Calculated properties

When Ga5AlP3N3 (P3m1) is calculated with PET-MAD-S 1.6 (machine-learned potential), the bulk modulus is 116 GPa.
When Al4N3P (P-43m) is calculated with vdW-DF-cx, the bulk modulus is 147 GPa.